Calculated properties

* LiMgInO3 (Imm2): DSH computed direct band gap 5.741 eV